Relaxed structures from a DFT study of interstitial O at the (11-22) twin boundary in WC-type TaN

They can include metastable forms and reference structures, such as a clean host or a free molecule. Learned potentials proposed many of the starting structures, and made any amorphous part.

A periodic cell (104 N, 1 O and 104 Ta atoms), relaxed in r2SCAN with the first 24 atoms held:
209
Lattice="5.0862 8.2328 0 -5.0862 8.2328 0 0 0 28.5734" pbc="T T T"
Ta 1.896 4.995 0.975
N -2.253 6.936 1.042
N 2.833 6.936 1.042
Ta -3.19 9.112 0.975
Ta 1.896 9.111 0.975
N -2.253 11.053 1.042
N 2.833 11.053 1.042
Ta 1.896 13.228 0.975
Ta -0.49 1.99 1.966
Ta -0.49 6.106 1.966
Ta -0.49 10.223 1.966
Ta -0.49 14.339 1.966
Ta 0.49 4.048 26.608
Ta -4.596 8.164 26.608
Ta 0.49 8.165 26.608
Ta 0.49 12.281 26.608
N -2.832 4.878 27.531
N 2.254 4.878 27.531
N -2.832 8.995 27.531
N 2.254 8.995 27.531
Ta -1.896 7.053 27.599
Ta 3.19 7.053 27.599
Ta -1.896 11.17 27.599
Ta 3.19 11.17 27.599
N 0.359 3.987 2.12
N -4.727 8.104 2.12
N 0.359 8.104 2.12
N 0.359 12.22 2.12
N -2.207 5.042 3.002
N 2.879 5.042 3.002
Ta -3.062 7.109 3.025
Ta 2.025 7.109 3.025
N -2.207 9.159 3.002
N 2.879 9.158 3.002
Ta -3.061 11.226 3.025
Ta 2.025 11.226 3.025
N 0.321 2.005 4.047
Ta -0.507 4.069 4.048
N 0.321 6.121 4.047
Ta -0.507 8.186 4.048
Ta 4.58 8.185 4.049
N 0.32 10.238 4.047
Ta -0.507 12.302 4.049
N 0.32 14.354 4.048
Ta -3.054 5.111 5.083
Ta 2.033 5.111 5.084
N -2.212 7.165 5.083
N 2.875 7.165 5.084
Ta -3.054 9.228 5.084
Ta 2.033 9.228 5.083
N -2.212 11.282 5.084
N 2.875 11.282 5.083
Ta -0.517 2.047 6.109
N 0.331 4.103 6.108
Ta -0.518 6.164 6.107
N -4.755 8.219 6.11
N 0.331 8.22 6.108
Ta -0.518 10.281 6.109
N 0.33 12.336 6.109
Ta -0.517 14.396 6.11
N -2.215 5.154 7.136
N 2.872 5.154 7.139
Ta -3.064 7.212 7.138
Ta 2.024 7.212 7.137
N -2.215 9.272 7.14
N 2.873 9.27 7.137
Ta -3.063 11.328 7.139
Ta 2.022 11.328 7.137
N 0.328 2.088 8.167
Ta -0.522 4.144 8.162
N 0.329 6.205 8.162
Ta -0.522 8.264 8.164
Ta 4.566 8.261 8.168
N 0.325 10.322 8.167
Ta -0.523 12.376 8.169
N 0.327 14.436 8.168
Ta -3.064 5.195 9.19
Ta 2.025 5.195 9.195
N -2.222 7.261 9.192
N 2.87 7.259 9.191
Ta -3.062 9.313 9.199
Ta 2.025 9.314 9.19
N -2.222 11.375 9.2
N 2.866 11.373 9.189
Ta -0.522 2.12 10.227
N 0.312 4.193 10.212
Ta -0.52 6.247 10.207
N -4.773 8.301 10.236
N 0.311 8.306 10.223
Ta -0.522 10.352 10.231
N 0.307 12.416 10.232
Ta -0.517 14.469 10.23
Ta 2.016 7.32 11.24
Ta 2.003 11.424 11.249
N -2.224 5.253 11.276
N 2.865 5.27 11.289
Ta -3.077 7.305 11.258
N -2.223 9.38 11.284
N 2.868 9.381 11.278
Ta -3.082 11.439 11.265
N 0.351 6.34 12.126
N 0.336 2.221 12.177
N 0.338 10.426 12.162
N 0.336 14.546 12.162
Ta -0.53 4.226 12.264
Ta -0.51 8.314 12.319
Ta 4.579 8.321 12.316
Ta -0.518 12.422 12.318
N -2.271 7.461 13.248
N 2.82 7.465 13.239
N 2.782 11.605 13.247
Ta -3.244 5.295 13.316
Ta 1.834 5.379 13.327
Ta -3.194 9.411 13.309
Ta 1.892 9.416 13.307
N -2.296 11.609 13.26
O 0.125 4.649 14.085
Ta -1.848 3.222 15.261
N -2.787 5.394 15.319
Ta 3.208 7.339 15.268
Ta -1.918 7.382 15.27
N -2.831 9.535 15.329
N 2.26 9.544 15.323
Ta -1.882 11.483 15.26
N 2.335 5.392 15.363
Ta 0.533 6.182 16.242
Ta 0.505 2.102 16.296
Ta 0.504 10.353 16.257
Ta 0.53 14.463 16.257
N 4.74 8.348 16.42
N -0.347 8.356 16.403
N -0.333 12.466 16.418
N -0.344 4.186 16.489
Ta -2 5.224 17.319
Ta 3.088 5.23 17.333
N -2.864 7.3 17.301
N 2.214 7.292 17.287
Ta 3.07 9.349 17.318
Ta -2.011 9.354 17.32
N -2.862 11.415 17.307
N 2.226 11.412 17.288
N -0.308 6.222 18.339
Ta 0.517 8.269 18.332
N -0.31 10.335 18.343
Ta 0.522 12.389 18.347
N -0.315 2.096 18.363
Ta 0.525 4.153 18.374
Ta -4.57 8.269 18.351
N -0.309 14.452 18.351
N -2.865 5.179 19.381
N 2.224 5.182 19.388
Ta -2.024 7.232 19.378
Ta 3.061 7.233 19.382
N -2.866 9.293 19.385
N 2.217 9.294 19.378
Ta -2.021 11.348 19.387
Ta 3.059 11.347 19.385
Ta 0.521 2.064 20.413
N -0.329 4.127 20.414
Ta 0.521 6.186 20.408
N -0.327 8.244 20.402
N 4.758 8.242 20.411
Ta 0.521 10.297 20.405
N -0.325 12.359 20.409
Ta 0.522 14.415 20.409
Ta -2.023 5.138 21.437
Ta 3.064 5.138 21.438
N -2.872 7.195 21.436
N 2.214 7.196 21.437
Ta -2.023 9.253 21.436
Ta 3.062 9.253 21.437
N -2.871 11.312 21.44
N 2.213 11.311 21.437
N -0.332 2.031 22.468
Ta 0.517 4.092 22.468
N -0.332 6.148 22.466
Ta -4.569 8.207 22.467
Ta 0.517 8.208 22.465
N -0.331 10.264 22.465
Ta 0.518 12.324 22.466
N -0.331 14.38 22.466
N -2.875 5.096 23.491
N 2.212 5.097 23.492
Ta -2.033 7.159 23.491
Ta 3.053 7.159 23.492
N -2.875 9.213 23.491
N 2.211 9.213 23.491
Ta -2.032 11.275 23.492
Ta 3.053 11.275 23.491
Ta 0.507 2.003 24.526
N -0.321 4.055 24.528
Ta 0.507 6.121 24.526
N -0.321 8.172 24.527
N 4.765 8.172 24.528
Ta 0.507 10.236 24.526
N -0.321 12.288 24.527
Ta 0.507 14.353 24.526
Ta -2.024 5.046 25.549
Ta 3.062 5.046 25.549
Ta -2.024 9.162 25.549
Ta 3.062 9.162 25.549
N -2.88 7.096 25.573
N 2.206 7.096 25.573
N -2.88 11.212 25.573
N 2.206 11.212 25.573
N -0.36 1.927 26.455
N -0.36 6.044 26.455
N -0.36 10.16 26.455
N -0.36 14.276 26.455

A periodic cell (104 N, 1 O and 104 Ta atoms), relaxed in r2SCAN with the first 24 atoms held:
209
Lattice="5.0862 8.2328 0 -5.0862 8.2328 0 0 0 28.5734" pbc="T T T"
Ta 1.896 4.995 0.975
N -2.253 6.936 1.042
N 2.833 6.936 1.042
Ta -3.19 9.112 0.975
Ta 1.896 9.111 0.975
N -2.253 11.053 1.042
N 2.833 11.053 1.042
Ta 1.896 13.228 0.975
Ta -0.49 1.99 1.966
Ta -0.49 6.106 1.966
Ta -0.49 10.223 1.966
Ta -0.49 14.339 1.966
Ta 0.49 4.048 26.608
Ta -4.596 8.164 26.608
Ta 0.49 8.165 26.608
Ta 0.49 12.281 26.608
N -2.832 4.878 27.531
N 2.254 4.878 27.531
N -2.832 8.995 27.531
N 2.254 8.995 27.531
Ta -1.896 7.053 27.599
Ta 3.19 7.053 27.599
Ta -1.896 11.17 27.599
Ta 3.19 11.17 27.599
N 0.358 3.991 2.122
N -4.728 8.107 2.122
N 0.358 8.107 2.122
N 0.358 12.223 2.122
N -2.208 5.048 3.006
N 2.878 5.048 3.006
Ta -3.062 7.115 3.027
Ta 2.024 7.115 3.027
N -2.208 9.164 3.005
N 2.878 9.164 3.005
Ta -3.062 11.232 3.026
Ta 2.024 11.232 3.027
N 0.319 2.014 4.05
Ta -0.508 4.079 4.051
N 0.319 6.13 4.051
Ta -0.508 8.195 4.052
Ta 4.578 8.195 4.051
N 0.319 10.247 4.051
Ta -0.508 12.311 4.052
N 0.319 14.363 4.051
Ta -3.056 5.124 5.088
Ta 2.03 5.125 5.087
N -2.214 7.179 5.088
N 2.872 7.179 5.088
Ta -3.056 9.242 5.086
Ta 2.03 9.242 5.088
N -2.213 11.295 5.088
N 2.871 11.296 5.089
Ta -0.522 2.066 6.112
N 0.327 4.121 6.114
Ta -0.52 6.181 6.114
N -4.758 8.237 6.112
N 0.329 8.237 6.116
Ta -0.52 10.297 6.115
N 0.328 12.353 6.116
Ta -0.521 14.413 6.113
N -2.219 5.176 7.147
N 2.869 5.174 7.144
Ta -3.066 7.233 7.141
Ta 2.02 7.232 7.144
N -2.216 9.292 7.142
N 2.866 9.293 7.146
Ta -3.066 11.35 7.142
Ta 2.018 11.35 7.147
N 0.32 2.115 8.169
Ta -0.527 4.171 8.173
N 0.325 6.228 8.175
Ta -0.522 8.285 8.175
Ta 4.559 8.289 8.167
N 0.322 10.347 8.18
Ta -0.525 12.402 8.178
N 0.32 14.461 8.174
Ta -3.069 5.224 9.208
Ta 2.023 5.221 9.203
N -2.219 7.288 9.197
N 2.864 7.282 9.202
Ta -3.066 9.344 9.191
Ta 2.018 9.344 9.208
N -2.219 11.4 9.202
N 2.855 11.407 9.21
Ta -0.53 2.159 10.226
N 0.308 4.214 10.237
Ta -0.522 6.264 10.236
N -4.783 8.34 10.221
N 0.309 8.331 10.242
Ta -0.527 10.381 10.243
Ta -0.533 14.515 10.207
N 0.303 12.469 10.255
Ta -3.063 7.365 11.23
N -2.242 5.306 11.292
N 2.88 5.284 11.315
Ta 2.005 7.335 11.269
N -2.221 9.401 11.274
N 2.849 9.425 11.284
Ta -3.085 11.451 11.256
Ta 1.987 11.48 11.285
O 0.365 14.681 12.106
N 0.325 2.236 12.162
N 0.335 6.332 12.171
N 0.322 10.481 12.202
Ta -0.519 4.22 12.319
Ta -0.521 8.339 12.326
Ta 4.549 8.418 12.302
Ta -0.54 12.454 12.38
N -2.29 7.464 13.235
N 2.842 7.484 13.242
Ta 1.844 5.319 13.321
Ta -3.186 9.432 13.314
Ta 1.9 9.434 13.32
N -2.322 11.591 13.255
N 2.803 11.65 13.269
Ta -3.266 5.405 13.406
N -0.055 13.326 14.145
Ta -1.865 3.211 15.261
N 2.287 5.359 15.333
Ta -1.859 7.332 15.268
Ta 3.169 7.353 15.262
N -2.817 9.525 15.326
N 2.273 9.484 15.338
Ta -1.839 11.453 15.251
N -2.674 5.326 15.354
Ta 0.522 14.314 16.151
Ta 0.517 2.08 16.259
Ta 0.542 6.195 16.26
Ta 0.519 10.3 16.287
N -0.32 4.196 16.418
N -0.33 8.324 16.418
N 4.748 8.3 16.381
N -0.335 12.366 16.492
Ta -1.993 5.198 17.33
Ta 3.09 5.194 17.321
N -2.857 7.26 17.256
N 2.226 7.269 17.294
Ta -2.008 9.325 17.313
Ta 3.087 9.316 17.317
N -2.855 11.383 17.294
N 2.235 11.379 17.308
N -0.301 2.067 18.338
Ta 0.528 4.125 18.348
N -0.305 6.192 18.347
Ta -4.56 8.226 18.314
N -0.307 14.416 18.329
Ta 0.524 8.243 18.351
N -0.309 10.301 18.363
Ta 0.534 12.358 18.369
N -2.858 5.157 19.381
N 2.226 5.153 19.38
Ta -2.02 7.208 19.374
Ta 3.071 7.204 19.375
N -2.865 9.265 19.372
N 2.227 9.267 19.382
Ta -2.021 11.32 19.384
Ta 3.072 11.32 19.385
Ta 0.527 2.037 20.399
N -0.321 4.103 20.407
Ta 0.526 6.16 20.406
N -0.323 8.218 20.408
N 4.766 8.218 20.395
Ta 0.527 10.274 20.411
N -0.323 12.337 20.411
Ta 0.526 14.396 20.401
Ta -2.018 5.119 21.435
Ta 3.067 5.118 21.435
N -2.868 7.177 21.433
N 2.219 7.175 21.434
Ta -2.021 9.232 21.433
Ta 3.068 9.232 21.433
N -2.869 11.29 21.435
N 2.22 11.292 21.437
N -0.327 2.014 22.462
Ta 0.521 4.074 22.463
N -0.328 6.131 22.464
Ta -4.565 8.191 22.462
Ta 0.521 8.191 22.465
N -0.328 10.248 22.466
Ta 0.521 12.309 22.465
N -0.328 14.365 22.463
N -2.872 5.084 23.489
N 2.214 5.083 23.489
Ta -2.03 7.146 23.489
Ta 3.056 7.146 23.489
N -2.872 9.2 23.488
N 2.214 9.2 23.489
Ta -2.03 11.262 23.489
Ta 3.057 11.262 23.489
Ta 0.509 1.994 24.524
N -0.319 4.046 24.526
Ta 0.509 6.111 24.524
N -0.319 8.163 24.526
N 4.767 8.163 24.525
Ta 0.509 10.228 24.525
N -0.319 12.28 24.526
Ta 0.509 14.345 24.524
Ta -2.023 5.04 25.548
Ta 3.063 5.04 25.548
Ta -2.023 9.156 25.548
Ta 3.063 9.156 25.548
N -2.879 7.09 25.572
N 2.207 7.09 25.572
N -2.879 11.207 25.572
N 2.207 11.207 25.572
N -0.359 1.924 26.454
N -0.359 6.04 26.454
N -0.359 10.157 26.454
N -0.359 14.273 26.454

A periodic cell (104 N, 1 O and 104 Ta atoms), relaxed in r2SCAN with the first 24 atoms held:
209
Lattice="5.0862 8.2328 0 -5.0862 8.2328 0 0 0 28.5734" pbc="T T T"
Ta 1.896 4.995 0.975
N -2.253 6.936 1.042
N 2.833 6.936 1.042
Ta -3.19 9.112 0.975
Ta 1.896 9.111 0.975
N -2.253 11.053 1.042
N 2.833 11.053 1.042
Ta 1.896 13.228 0.975
Ta -0.49 1.99 1.966
Ta -0.49 6.106 1.966
Ta -0.49 10.223 1.966
Ta -0.49 14.339 1.966
Ta 0.49 4.048 26.608
Ta -4.596 8.164 26.608
Ta 0.49 8.165 26.608
Ta 0.49 12.281 26.608
N -2.832 4.878 27.531
N 2.254 4.878 27.531
N -2.832 8.995 27.531
N 2.254 8.995 27.531
Ta -1.896 7.053 27.599
Ta 3.19 7.053 27.599
Ta -1.896 11.17 27.599
Ta 3.19 11.17 27.599
N 0.367 3.988 2.12
N -4.719 8.105 2.12
N 0.367 8.104 2.12
N 0.367 12.221 2.121
N -2.195 5.046 3.001
N 2.892 5.045 3.001
Ta -3.051 7.113 3.026
Ta 2.036 7.112 3.026
N -2.195 9.162 3.001
N 2.892 9.162 3
Ta -3.05 11.229 3.026
Ta 2.036 11.229 3.026
N 0.338 2.01 4.046
Ta -0.488 4.075 4.05
N 0.339 6.126 4.045
Ta -0.488 8.191 4.05
N 0.339 10.243 4.046
N 0.338 14.359 4.047
Ta 4.598 8.19 4.05
Ta -0.488 12.307 4.051
Ta -3.028 5.12 5.085
Ta 2.059 5.117 5.085
N -2.187 7.174 5.082
N 2.901 7.171 5.081
Ta -3.028 9.236 5.084
Ta 2.058 9.235 5.083
N -2.186 11.289 5.082
N 2.9 11.29 5.082
Ta -0.485 2.057 6.109
N 0.365 4.112 6.108
Ta -0.484 6.174 6.108
N -4.723 8.229 6.107
N 0.364 8.23 6.103
Ta -0.485 10.289 6.112
N 0.363 12.345 6.113
Ta -0.485 14.404 6.112
N -2.173 5.17 7.134
N 2.915 5.161 7.141
Ta -3.024 7.228 7.139
Ta 2.065 7.221 7.135
N -2.177 9.286 7.133
N 2.911 9.284 7.132
Ta -3.022 11.338 7.141
Ta 2.063 11.342 7.139
N 0.37 2.104 8.165
Ta -0.474 4.162 8.167
N 0.373 6.213 8.161
Ta -0.465 8.277 8.164
Ta 4.608 8.275 8.167
N 0.371 10.335 8.176
Ta -0.475 12.38 8.18
N 0.369 14.451 8.166
Ta -3.003 5.23 9.19
Ta 2.076 5.214 9.199
N -2.159 7.285 9.204
N 2.917 7.274 9.195
Ta -3.015 9.336 9.201
Ta 2.066 9.323 9.184
N -2.162 11.381 9.199
N 2.921 11.4 9.177
N 0.414 8.322 10.115
Ta -0.469 2.137 10.224
N 0.367 4.194 10.215
Ta -0.45 6.281 10.231
N -4.731 8.319 10.232
N 0.37 12.454 10.216
Ta -0.463 14.496 10.224
Ta -0.458 10.323 10.281
N -2.254 9.443 11.247
Ta -3.014 11.442 11.242
Ta 2.098 11.493 11.225
N -2.142 5.31 11.255
N 2.945 5.286 11.267
Ta 2.033 7.347 11.261
Ta -2.989 7.362 11.267
N 2.887 9.411 11.287
N 0.509 6.141 12.109
N 0.452 10.632 12.135
N 0.411 14.587 12.139
N 0.39 2.209 12.167
Ta -0.441 4.203 12.308
Ta 4.611 8.312 12.312
Ta -0.431 12.475 12.309
N 2.872 7.48 13.232
Ta -3.175 9.465 13.249
N -2.188 11.554 13.245
N 2.888 11.601 13.227
Ta -3.107 5.345 13.311
Ta 1.995 5.289 13.333
N -2.382 7.475 13.301
Ta 1.782 9.59 13.278
Ta -0.308 7.396 13.386
O 0.061 9.146 14.159
Ta 3.141 7.354 15.248
Ta -1.941 3.212 15.27
Ta -2.184 7.347 15.349
N -2.869 9.513 15.319
N 2.314 9.491 15.329
Ta -1.953 11.503 15.282
N -2.935 5.338 15.368
N 2.266 5.335 15.369
Ta 0.434 6.224 16.173
Ta 0.466 10.232 16.195
Ta 0.454 2.089 16.254
Ta 0.44 14.427 16.284
N -0.411 4.227 16.389
N 4.692 8.336 16.417
N -0.41 12.432 16.409
N -0.446 8.288 16.482
Ta -2.071 5.209 17.331
Ta 3.013 5.222 17.335
N 2.149 7.277 17.29
Ta -2.074 9.342 17.337
Ta 3.023 9.329 17.327
N -2.933 11.41 17.299
N 2.156 11.38 17.281
N -2.945 7.277 17.395
N -0.37 2.095 18.342
Ta 0.457 4.153 18.336
N -0.371 10.313 18.338
Ta 0.459 12.358 18.337
N -0.384 6.209 18.358
Ta 0.456 8.247 18.354
Ta -4.63 8.259 18.361
N -0.375 14.433 18.359
N -2.923 5.158 19.388
N 2.161 5.167 19.385
Ta -2.081 7.215 19.4
Ta 3.008 7.22 19.387
N -2.922 9.287 19.393
N 2.167 9.282 19.381
Ta -2.079 11.339 19.383
Ta 3.009 11.335 19.379
Ta 0.473 2.061 20.407
N -0.375 4.116 20.406
Ta 0.473 6.17 20.409
N -0.373 8.232 20.412
N 4.712 8.234 20.415
Ta 0.475 10.287 20.404
N -0.374 12.345 20.406
Ta 0.472 14.399 20.41
Ta -2.065 5.125 21.439
Ta 3.022 5.128 21.437
N -2.916 7.185 21.446
N 2.174 7.187 21.441
Ta -2.064 9.246 21.44
Ta 3.023 9.245 21.437
N -2.913 11.304 21.438
N 2.173 11.301 21.438
N -0.365 2.024 22.466
Ta 0.484 4.085 22.466
N -0.364 6.14 22.468
Ta -4.602 8.201 22.467
Ta 0.484 8.201 22.466
N -0.364 10.256 22.466
Ta 0.484 12.315 22.465
N -0.365 14.372 22.468
N -2.901 5.09 23.493
N 2.185 5.091 23.492
Ta -2.059 7.153 23.492
Ta 3.027 7.153 23.492
N -2.901 9.207 23.493
N 2.186 9.207 23.492
Ta -2.059 11.27 23.492
Ta 3.027 11.269 23.491
Ta 0.488 2 24.525
N -0.34 4.051 24.528
Ta 0.488 6.116 24.525
N -0.339 8.168 24.528
N 4.747 8.168 24.528
Ta 0.488 10.232 24.525
N -0.34 12.284 24.528
Ta 0.488 14.348 24.525
Ta -2.036 5.043 25.548
Ta 3.051 5.044 25.548
Ta -2.035 9.16 25.548
Ta 3.051 9.16 25.548
N -2.893 7.094 25.575
N 2.194 7.094 25.574
N -2.892 11.21 25.574
N 2.194 11.21 25.574
N -0.367 1.924 26.455
N -0.367 6.041 26.455
N -0.367 10.158 26.455
N -0.367 14.274 26.455

A periodic cell (104 N and 104 Ta atoms), relaxed in r2SCAN with the first 24 atoms held:
208
Lattice="5.0862 8.2328 0 -5.0862 8.2328 0 0 0 28.5734" pbc="T T T"
Ta 1.896 4.995 0.975
N -2.253 6.936 1.042
N 2.833 6.936 1.042
Ta -3.19 9.112 0.975
Ta 1.896 9.111 0.975
N -2.253 11.053 1.042
N 2.833 11.053 1.042
Ta 1.896 13.228 0.975
Ta -0.49 1.99 1.966
Ta -0.49 6.106 1.966
Ta -0.49 10.223 1.966
Ta -0.49 14.339 1.966
Ta 0.49 4.048 26.608
Ta -4.596 8.164 26.608
Ta 0.49 8.165 26.608
Ta 0.49 12.281 26.608
N -2.832 4.878 27.531
N 2.254 4.878 27.531
N -2.832 8.995 27.531
N 2.254 8.995 27.531
Ta -1.896 7.053 27.599
Ta 3.19 7.053 27.599
Ta -1.896 11.17 27.599
Ta 3.19 11.17 27.599
N 0.367 3.986 2.122
N -4.719 8.102 2.122
N 0.367 8.102 2.122
N 0.367 12.219 2.123
N -2.195 5.042 3.003
N 2.892 5.042 3.003
Ta -3.051 7.109 3.028
Ta 2.036 7.109 3.028
N -2.195 9.159 3.003
N 2.892 9.159 3.003
Ta -3.05 11.225 3.028
Ta 2.036 11.226 3.028
N 0.338 2.004 4.049
N 0.339 6.12 4.048
N 0.339 10.237 4.05
Ta -0.488 4.069 4.052
Ta -0.488 8.186 4.052
Ta 4.598 8.184 4.053
Ta -0.488 12.301 4.054
N 0.339 14.353 4.051
Ta -3.029 5.111 5.089
Ta 2.059 5.109 5.088
N -2.188 7.165 5.086
N 2.902 7.163 5.085
Ta -3.029 9.228 5.088
Ta 2.058 9.227 5.087
N -2.186 11.281 5.086
N 2.899 11.282 5.087
Ta -0.486 2.047 6.114
N 0.363 4.101 6.113
Ta -0.486 6.163 6.112
N -4.724 8.219 6.112
N 0.364 8.22 6.106
Ta -0.485 10.279 6.116
N 0.363 12.334 6.12
Ta -0.484 14.392 6.118
N 2.916 5.147 7.146
N -2.175 5.156 7.143
Ta -3.025 7.214 7.144
Ta 2.066 7.208 7.137
N -2.178 9.274 7.137
N 2.91 9.271 7.138
Ta -3.023 11.326 7.144
Ta 2.062 11.329 7.147
N 0.366 2.091 8.171
Ta -0.477 4.148 8.174
N 0.372 6.197 8.167
Ta -0.466 8.263 8.166
Ta 4.608 8.26 8.172
N 0.37 10.318 8.183
Ta -0.474 12.362 8.191
N 0.371 14.433 8.176
Ta -3.005 5.21 9.205
Ta 2.078 5.197 9.203
N -2.158 7.267 9.21
N 2.921 7.254 9.194
Ta -3.019 9.324 9.201
Ta 2.066 9.305 9.191
N -2.163 11.365 9.205
N 2.915 11.385 9.194
N 0.415 8.293 10.116
Ta -0.476 2.123 10.232
N 0.361 4.185 10.225
Ta -0.45 6.264 10.232
N -4.733 8.304 10.238
N 0.37 12.42 10.239
Ta -0.461 14.474 10.234
Ta -0.457 10.292 10.299
Ta 2.044 7.317 11.249
N -2.257 9.429 11.241
Ta -3.02 11.424 11.243
N -2.138 5.308 11.28
N 2.945 5.264 11.27
Ta -2.99 7.36 11.271
N 2.892 9.382 11.296
Ta 2.087 11.466 11.261
N 0.475 6.156 12.139
N 0.414 14.584 12.144
N 0.39 2.2 12.168
N 0.436 10.548 12.186
Ta -0.441 4.189 12.318
Ta 4.618 8.308 12.325
Ta -0.424 12.439 12.33
N 2.86 7.452 13.222
N -2.204 11.54 13.238
Ta 2.005 5.265 13.336
Ta -3.138 5.365 13.308
N -2.284 7.502 13.27
Ta -3.148 9.447 13.258
Ta 1.812 9.46 13.281
N 2.88 11.675 13.258
Ta -0.155 7.468 13.453
Ta 3.117 7.362 15.246
Ta -1.949 3.244 15.263
Ta -2.148 7.373 15.32
N -2.885 9.529 15.326
N 2.223 9.563 15.307
Ta -1.924 11.468 15.273
N 2.286 5.348 15.358
N -2.911 5.369 15.36
Ta 0.437 2.115 16.246
Ta 0.455 6.233 16.155
Ta 0.445 10.35 16.253
Ta 0.448 14.457 16.269
N -0.41 4.245 16.385
N -0.435 8.341 16.381
N 4.676 8.359 16.403
N -0.398 12.457 16.42
Ta -2.067 5.234 17.326
Ta 3.023 5.232 17.323
N 2.151 7.295 17.271
Ta -2.075 9.362 17.323
Ta 3.01 9.355 17.308
N -2.929 11.42 17.293
N 2.157 11.418 17.298
N -2.945 7.302 17.369
N -0.37 2.114 18.331
Ta 0.46 4.171 18.327
N -0.382 6.232 18.339
Ta -4.633 8.28 18.346
Ta 0.458 8.268 18.32
N -0.366 10.336 18.337
Ta 0.464 12.39 18.349
N -0.373 14.46 18.35
N -2.919 5.182 19.385
N 2.163 5.186 19.373
Ta -2.078 7.238 19.385
Ta 3.005 7.239 19.373
N -2.923 9.303 19.382
N 2.165 9.297 19.369
Ta -2.078 11.356 19.378
Ta 3.011 11.354 19.374
Ta 0.474 2.076 20.399
N -0.373 4.133 20.398
Ta 0.473 6.189 20.396
N -0.371 8.248 20.397
N 4.711 8.251 20.404
Ta 0.476 10.299 20.398
N -0.374 12.362 20.405
Ta 0.473 14.421 20.405
Ta -2.063 5.14 21.433
Ta 3.022 5.143 21.431
N -2.913 7.2 21.437
N 2.174 7.2 21.431
Ta -2.063 9.259 21.432
Ta 3.022 9.258 21.429
N -2.913 11.318 21.432
N 2.174 11.314 21.432
N -0.365 2.036 22.46
Ta 0.484 4.096 22.459
N -0.364 6.151 22.46
Ta -4.602 8.213 22.461
Ta 0.485 8.211 22.459
N -0.364 10.267 22.46
Ta 0.485 12.327 22.461
N -0.365 14.384 22.463
N -2.901 5.099 23.489
N 2.186 5.1 23.487
Ta -2.058 7.162 23.487
Ta 3.027 7.162 23.486
N -2.901 9.216 23.488
N 2.186 9.216 23.487
Ta -2.059 11.279 23.487
Ta 3.028 11.278 23.487
Ta 0.488 2.006 24.521
N -0.339 4.058 24.524
Ta 0.488 6.122 24.521
N -0.339 8.174 24.524
N 4.747 8.174 24.524
Ta 0.488 10.238 24.521
N -0.34 12.29 24.524
Ta 0.488 14.355 24.522
Ta -2.035 5.047 25.546
Ta 3.05 5.048 25.546
Ta -2.036 9.164 25.546
Ta 3.051 9.164 25.546
N -2.892 7.097 25.571
N 2.194 7.098 25.571
N -2.892 11.214 25.571
N 2.194 11.214 25.571
N -0.367 1.927 26.453
N -0.367 6.043 26.452
N -0.367 10.16 26.452
N -0.367 14.276 26.453
